O migration by the interstitial mechanism in CuAu-I ordered InGaAs2 (space group P-4m2) (an ordered alloy, path: the lowest for long-range travel within one plane, charge 0) was studied in PBEsol (remark: a rival form or path lies close; not checked against measurements), where its pressure derivative of the migration barrier, dE_m/dP equals 1.3 Å^3, its biaxial strain sensitivity of the activation energy for migration, (001) plane, tension positive equals -40 meV/% and its slope of the migration barrier with tensile strain under uniaxial stress along [100] of the tetragonal cell equals -18 meV/%. O interstitial migration in hcp ruthenium (path: the lowest for long-range travel along one line) was studied in r²SCAN (remark: the same calculation in PBEsol missed its lab check), where its pressure derivative of the migration barrier, dE_m/dP equals 0.2 Å^3, its biaxial strain sensitivity of the activation energy for migration, (001) plane, tension positive equals -303 meV/% and its slope of the hopping barrier versus tensile strain for uniaxial loading along [100] equals -112 meV/%. The Ti–vacancy pair moving on the Zr sublattice in monoclinic zirconia (space group P2_1/c) (path: the lowest for long-range travel along one line, charge -4) was studied in r²SCAN (remark: a rival form or path lies close; not checked against measurements), where its pressure derivative of the migration barrier, dE_m/dP equals 0.0 Å^3, its biaxial strain sensitivity of the activation energy for migration, (001) plane, tension positive equals -102 meV/% and its slope of the hopping barrier versus tensile strain for uniaxial loading along [100] equals 4 meV/%. W interstitial migration in diamond-cubic germanium (space group Fd-3m) (path: the lowest for long-range travel, charge 0) was studied in r²SCAN (remark: a change of spin could lower the barrier; a rival form or path lies close; this method missed its lab check), where its pressure derivative of the migration barrier, dE_m/dP equals 18.9 Å^3, its minimum ∂Em/∂ε_biax over orientations, (001) plane, tensile strain positive equals -114 meV/%, its dE_m/dε for in-plane biaxial strain, (001) plane (ε > 0 in tension, max. over orientations) equals -103 meV/%, its lower limit over orientations of the slope of hopping barrier versus tensile strain, uniaxial loading along [110] equals -82 meV/% and its maximum strain derivative of the migration barrier over orientations, uniaxial stress along [110] (tensile strain positive) equals -30 meV/%. Sn migration by the vacancy mechanism in Al (space group Fm-3m) (path: the lowest for long-range travel, on Al's site, paired with a vacancy of Al) was studied in RPBE (remark: the same calculation in PBEsol missed its lab check), where its pressure derivative of the migration barrier, dE_m/dP equals 4.0 Å^3, its minimum ∂Em/∂ε_biax over orientations, (111) plane, tensile strain positive equals -29 meV/%, its dE_m/dε for in-plane biaxial strain, (111) plane (ε > 0 in tension, max. over orientations) equals -12 meV/%, its lower limit over orientations of the slope of hopping barrier versus tensile strain, uniaxial loading along [100] equals -42 meV/% and its maximum strain derivative of the migration barrier over orientations, uniaxial stress along [100] (tensile strain positive) equals 21 meV/%. C interstitial migration in baddeleyite-type hafnium oxide (path: the lowest for long-range travel along one line, charge +4) was studied in r²SCAN (remark: a rival form or path lies close; not checked against measurements), where its pressure derivative of the migration barrier, dE_m/dP equals -10.9 Å^3, its biaxial strain sensitivity of the activation energy for migration, (001) plane, tension positive equals -82 meV/% and its slope of the hopping barrier versus tensile strain for uniaxial loading along [100] equals 204 meV/%. Within r²SCAN, N interstitial migration in C54 titanium disilicide (path: the lowest for long-range travel along one line) (remark: a rival form or path lies close; not checked against measurements) is found to have a pressure derivative of the migration barrier, dE_m/dP of -0.3 Å^3, a biaxial strain sensitivity of the activation energy for migration, (001) plane, tension positive of -41 meV/% and a slope of the hopping barrier versus tensile strain for uniaxial loading along [100] of -37 meV/%. The In–vacancy pair moving on the Ti sublattice in rock-salt titanium nitride (space group Fm-3m) (path: the lowest for long-range travel) was studied in RPBE (remark: a rival form or path lies close; not checked against measurements), where its pressure derivative of the migration barrier, dE_m/dP equals 7.4 Å^3, its minimum ∂Em/∂ε_biax over orientations, (001) plane, tensile strain positive equals -260 meV/%, its dE_m/dε for in-plane biaxial strain, (001) plane (ε > 0 in tension, max. over orientations) equals -151 meV/%, its lower limit over orientations of the slope of hopping barrier versus tensile strain, uniaxial loading along [100] equals -106 meV/% and its maximum strain derivative of the migration barrier over orientations, uniaxial stress along [100] (tensile strain positive) equals -17 meV/%. Within HSE06, N interstitial migration in ordered Hf0.5Zr0.5O2 (space group Pc) (an ordered alloy, path: the lowest for long-range travel along one line, charge -3) (remark: a rival form or path lies close; not checked against measurements) is found to have a pressure derivative of the migration barrier, dE_m/dP of -3.5 Å^3, a biaxial strain sensitivity of the activation energy for migration, (001) plane, tension positive of 155 meV/% and a slope of the hopping barrier versus tensile strain for uniaxial loading along [100] of 80 meV/%. The Ga–vacancy pair moving on the Al sublattice in θ-alumina (path: the lowest for long-range travel along one line, charge -3) was studied in r²SCAN (remark: a rival form or path lies close; not checked against measurements), where its pressure derivative of the migration barrier, dE_m/dP equals -0.9 Å^3, its biaxial strain sensitivity of the activation energy for migration, (001) plane, tension positive equals -50 meV/% and its slope of the hopping barrier versus tensile strain for uniaxial loading along [100] equals 41 meV/%. Within PBEsol, N interstitial migration in MnP-type nickel monosilicide (space group Pnma) (path: the lowest for long-range travel along one line) (remark: a rival form or path lies close; not checked against measurements) is found to have a pressure derivative of the migration barrier, dE_m/dP of 2.7 Å^3, a biaxial strain sensitivity of the activation energy for migration, (001) plane, tension positive of 6 meV/% and a slope of the hopping barrier versus tensile strain for uniaxial loading along [100] of -108 meV/%. Co interstitial migration in carbon (space group Fd-3m) (path: the lowest for long-range travel, charge +1) was studied in PBEsol (remark: a rival form or path lies close; the same calculation in r2SCAN missed its lab check), where its pressure derivative of the migration barrier, dE_m/dP equals 1.1 Å^3, its minimum ∂Em/∂ε_biax over orientations, (001) plane, tensile strain positive equals -97 meV/%, its dE_m/dε for in-plane biaxial strain, (001) plane (ε > 0 in tension, max. over orientations) equals 31 meV/%, its lower limit over orientations of the slope of hopping barrier versus tensile strain, uniaxial loading along [110] equals -131 meV/% and its maximum strain derivative of the migration barrier over orientations, uniaxial stress along [110] (tensile strain positive) equals 162 meV/%. Within r²SCAN, the Cr–vacancy pair moving on the Mo sublattice in bcc molybdenum (path: the lowest for long-range travel) (remark: a rival form or path lies close; the same calculation in PBEsol missed its lab check) is found to have a pressure derivative of the migration barrier, dE_m/dP of 0.6 Å^3, a minimum ∂Em/∂ε_biax over orientations, (110) plane, tensile strain positive of -57 meV/%, a dE_m/dε for in-plane biaxial strain, (110) plane (ε > 0 in tension, max. over orientations) of 34 meV/%, a lower limit over orientations of the slope of hopping barrier versus tensile strain, uniaxial loading along [100] of -9 meV/% and a maximum strain derivative of the migration barrier over orientations, uniaxial stress along [100] (tensile strain positive) of -3 meV/%. Ag interstitial migration in zinc-blende silicon carbide (path: the lowest for long-range travel, charge +1) was studied in PBEsol (remark: a rival form or path lies close; not checked against measurements), where its pressure derivative of the migration barrier, dE_m/dP equals 0.4 Å^3, its minimum ∂Em/∂ε_biax over orientations, (001) plane, tensile strain positive equals -22 meV/%, its dE_m/dε for in-plane biaxial strain, (001) plane (ε > 0 in tension, max. over orientations) equals 1 meV/%, its lower limit over orientations of the slope of hopping barrier versus tensile strain, uniaxial loading along [110] equals -135 meV/% and its maximum strain derivative of the migration barrier over orientations, uniaxial stress along [110] (tensile strain positive) equals 111 meV/%. Within PBEsol, H interstitial migration in face-centered cubic silver (path: the lowest for long-range travel) (remark: a rival form or path lies close; this method missed its lab check) is found to have a pressure derivative of the migration barrier, dE_m/dP of 1.9 Å^3, a minimum ∂Em/∂ε_biax over orientations, (111) plane, tensile strain positive of -37 meV/%, a dE_m/dε for in-plane biaxial strain, (111) plane (ε > 0 in tension, max. over orientations) of -8 meV/% and a slope of the hopping barrier versus tensile strain for uniaxial loading along [100] of -2 meV/%. Within PBEsol, the Mg–vacancy pair moving on the Ir sublattice in fcc iridium (path: the lowest for long-range travel) (remark: this method missed its lab check) is found to have a pressure derivative of the migration barrier, dE_m/dP of 3.2 Å^3, a minimum ∂Em/∂ε_biax over orientations, (111) plane, tensile strain positive of -151 meV/%, a dE_m/dε for in-plane biaxial strain, (111) plane (ε > 0 in tension, max. over orientations) of -77 meV/%, a lower limit over orientations of the slope of hopping barrier versus tensile strain, uniaxial loading along [100] of -197 meV/% and a maximum strain derivative of the migration barrier over orientations, uniaxial stress along [100] (tensile strain positive) of 70 meV/%. Within HSE06, Ag interstitial migration in silicon-I (path: the lowest for long-range travel, charge +1) (remark: the same calculation in r2SCAN missed its lab check) is found to have a pressure derivative of the migration barrier, dE_m/dP of 3.4 Å^3, a biaxial strain sensitivity of the activation energy for migration, (001) plane, tension positive of -26 meV/%, a lower limit over orientations of the slope of hopping barrier versus tensile strain, uniaxial loading along [110] of -31 meV/% and a maximum strain derivative of the migration barrier over orientations, uniaxial stress along [110] (tensile strain positive) of 7 meV/%. Within r²SCAN, B interstitial migration in ZB gallium arsenide (path: the lowest for long-range travel, charge -1) (remark: a rival form or path lies close; this method missed its lab check) is found to have a pressure derivative of the migration barrier, dE_m/dP of 1.9 Å^3, a minimum ∂Em/∂ε_biax over orientations, (001) plane, tensile strain positive of -37 meV/%, a dE_m/dε for in-plane biaxial strain, (001) plane (ε > 0 in tension, max. over orientations) of 31 meV/%, a lower limit over orientations of the slope of hopping barrier versus tensile strain, uniaxial loading along [110] of -34 meV/% and a maximum strain derivative of the migration barrier over orientations, uniaxial stress along [110] (tensile strain positive) of 24 meV/%. The In–vacancy pair moving on the Rh sublattice in rhodium (space group Fm-3m) (path: the lowest for long-range travel) was studied in r²SCAN (remark: the same calculation in PBEsol missed its lab check), where its pressure derivative of the migration barrier, dE_m/dP equals 2.9 Å^3, its minimum ∂Em/∂ε_biax over orientations, (111) plane, tensile strain positive equals -97 meV/%, its dE_m/dε for in-plane biaxial strain, (111) plane (ε > 0 in tension, max. over orientations) equals -54 meV/%, its lower limit over orientations of the slope of hopping barrier versus tensile strain, uniaxial loading along [100] equals -136 meV/% and its maximum strain derivative of the migration barrier over orientations, uniaxial stress along [100] (tensile strain positive) equals 54 meV/%. Within r²SCAN, In migration by the vacancy mechanism in wurtzite AlN (space group P63mc) (path: the lowest for long-range travel within one plane, on Al's site, paired with a vacancy of Al, charge -3) (remark: a rival form or path lies close; not checked against measurements) is found to have a pressure derivative of the migration barrier, dE_m/dP of -1.5 Å^3, a biaxial strain sensitivity of the activation energy for migration, (001) plane, tension positive of 131 meV/%, a lower limit over orientations of the slope of hopping barrier versus tensile strain, uniaxial loading along [100] of -15 meV/% and a maximum strain derivative of the migration barrier over orientations, uniaxial stress along [100] (tensile strain positive) of 159 meV/%. Within PBEsol, Mg migration by the interstitial mechanism in wurtzite ZnO (space group P63mc) (path: the lowest for long-range travel within one plane, charge +2) (remark: a rival form or path lies close; not checked against measurements) is found to have a pressure derivative of the migration barrier, dE_m/dP of 1.9 Å^3, a biaxial strain sensitivity of the activation energy for migration, (001) plane, tension positive of -5 meV/%, a lower limit over orientations of the slope of hopping barrier versus tensile strain, uniaxial loading along [100] of -15 meV/% and a maximum strain derivative of the migration barrier over orientations, uniaxial stress along [100] (tensile strain positive) of 16 meV/%. The Mg–vacancy pair moving on the Ti sublattice in α-titanium (path: the lowest for long-range travel within one plane) was studied in RPBE (remark: a rival form or path lies close; the same calculation in PBEsol missed its lab check), where its pressure derivative of the migration barrier, dE_m/dP equals -1.5 Å^3, its biaxial strain sensitivity of the activation energy for migration, (001) plane, tension positive equals 20 meV/%, its lower limit over orientations of the slope of hopping barrier versus tensile strain, uniaxial loading along [100] equals -29 meV/% and its maximum strain derivative of the migration barrier over orientations, uniaxial stress along [100] (tensile strain positive) equals 76 meV/%. Within PBEsol, the Pt–vacancy pair moving on the Ni sublattice in fcc nickel (path: the lowest for long-range travel) (remark: a rival form or path lies close; the same calculation in RPBE missed its lab check) is found to have a pressure derivative of the migration barrier, dE_m/dP of 1.0 Å^3, a minimum ∂Em/∂ε_biax over orientations, (111) plane, tensile strain positive of -45 meV/%, a dE_m/dε for in-plane biaxial strain, (111) plane (ε > 0 in tension, max. over orientations) of 4 meV/%, a lower limit over orientations of the slope of hopping barrier versus tensile strain, uniaxial loading along [100] of -99 meV/% and a maximum strain derivative of the migration barrier over orientations, uniaxial stress along [100] (tensile strain positive) of 44 meV/%. The Au–vacancy pair moving on the Cu sublattice in fcc copper (path: the lowest for long-range travel) was studied in r²SCAN (remark: a rival form or path lies close; the same calculation in PBEsol missed its lab check), where its pressure derivative of the migration barrier, dE_m/dP equals 1.0 Å^3, its minimum ∂Em/∂ε_biax over orientations, (111) plane, tensile strain positive equals -35 meV/%, its dE_m/dε for in-plane biaxial strain, (111) plane (ε > 0 in tension, max. over orientations) equals 8 meV/%, its lower limit over orientations of the slope of hopping barrier versus tensile strain, uniaxial loading along [100] equals -63 meV/% and its maximum strain derivative of the migration barrier over orientations, uniaxial stress along [100] (tensile strain positive) equals 29 meV/%.